DFT results

With PET-OMat-S (machine-learned potential), we obtain for Ta2VFe3 (R-3m, #166) a VRH shear modulus G of 77.54 GPa, a Hill Young's modulus E_H of 203.8 GPa, a stiffness matrix element C11 of 314.5 GPa, a stiffness matrix element C12 of 137.2 GPa, a stiffness matrix element C13 of 118.6 GPa and a stiffness matrix element C33 of 275.0 GPa.
Calculations on MgCdO2 (I-42d, #122) with PET-OMAD-S (machine-learned potential) yield a VRH shear modulus G of 30.65 GPa, a Hill Young's modulus E_H of 84.15 GPa, a stiffness matrix element C11 of 134.2 GPa, a stiffness matrix element C12 of 102.6 GPa, a stiffness matrix element C13 of 98.55 GPa and a stiffness matrix element C33 of 127.0 GPa.
With MACE-MPA-0 (machine-learned potential), we obtain for SrCa4S5 (C2/m, #12) a VRH shear modulus G of 36.90 GPa, a Hill Young's modulus E_H of 90.61 GPa, a ν (Hill average) of 0.228, a polycrystalline P-wave velocity of 6.127 km s⁻¹, a v_t (polycrystal) of 3.638 km s⁻¹ and a θ_D from the mean sound velocity of 414.0 K.
With PET-MAD-S 1.6 (machine-learned potential), we obtain for SrCu2 (Fd-3m) a VRH shear modulus G of 16.01 GPa, a Hill Young's modulus E_H of 43.75 GPa, a stiffness matrix element C11 of 72.44 GPa, a stiffness matrix element C12 of 45.66 GPa, a stiffness matrix element C44 of 18.04 GPa and a ν (Hill average) of 0.366.
Calculations on Rb2NaInI4 (P2/m, #10) with PET-OMAD-S+D3(BJ) (machine-learned potential) yield a VRH shear modulus G of 7.16 GPa, a Hill Young's modulus E_H of 18.82 GPa, a ν (Hill average) of 0.314, a polycrystalline P-wave velocity of 2.478 km s⁻¹, a v_t (polycrystal) of 1.290 km s⁻¹ and a θ_D from the mean sound velocity of 126.3 K.
With SevenNet-0 (machine-learned potential), we obtain for InGa3Sb4 (Pmm2, #25) a VRH shear modulus G of 14.36 GPa, a Hill Young's modulus E_H of 38.35 GPa, a highest zone-center phonon frequency of the computed cell of 178.1 cm-1, a ν (Hill average) of 0.335, a Vickers hardness H_V from an empirical formula of 2.168 GPa and a polycrystalline P-wave velocity of 3.301 km s⁻¹.
With DFT-PBEsol, we obtain for Cs2TiCl4Br2 (C2/m) a VRH shear modulus G of 5.08 GPa, a Hill Young's modulus E_H of 13.24 GPa, a ν (Hill average) of 0.304, a polycrystalline P-wave velocity of 2.196 km s⁻¹ and a v_t (polycrystal) of 1.164 km s⁻¹.
With MACE-MPA-0+D3(BJ) (machine-learned potential), we obtain for Zn2Ga2O5 (R3m, #160) a VRH shear modulus G of 47.55 GPa, a Hill Young's modulus E_H of 130.1 GPa, a stiffness matrix element C11 of 227.1 GPa, a stiffness matrix element C12 of 158.9 GPa, a stiffness matrix element C13 of 106.7 GPa and a stiffness matrix element C33 of 277.4 GPa.
Calculations on In4GaAs5 (I-4) with DFT-PBEsol yield a VRH shear modulus G of 28.95 GPa, a Hill Young's modulus E_H of 74.46 GPa, a stiffness matrix element C11 of 90.22 GPa, a stiffness matrix element C12 of 38.23 GPa, a stiffness matrix element C13 of 45.20 GPa and a stiffness matrix element C33 of 83.76 GPa.
Calculations on AuSiP2 (P-4m2, #115) with PET-OMat-S (machine-learned potential) yield a VRH shear modulus G of 34.55 GPa, a Hill Young's modulus E_H of 92.09 GPa, a stiffness matrix element C11 of 130.5 GPa, a stiffness matrix element C12 of 53.92 GPa, a stiffness matrix element C13 of 77.33 GPa and a stiffness matrix element C33 of 163.1 GPa.
With MACE-MPA-0 (machine-learned potential), we obtain for Na2AgNbO4 (I-42m, #121) a VRH shear modulus G of 14.31 GPa, a Hill Young's modulus E_H of 38.94 GPa, a stiffness matrix element C11 of 57.83 GPa, a stiffness matrix element C12 of 44.25 GPa, a stiffness matrix element C13 of 37.72 GPa and a stiffness matrix element C33 of 62.82 GPa.
With DFT-PBEsol, we obtain for BeHg3Te4 (P-4m2) a VRH shear modulus G of 16.95 GPa, a Hill Young's modulus E_H of 45.25 GPa, a stiffness matrix element C11 of 69.88 GPa, a stiffness matrix element C12 of 26.84 GPa, a stiffness matrix element C13 of 38.86 GPa and a stiffness matrix element C33 of 62.19 GPa.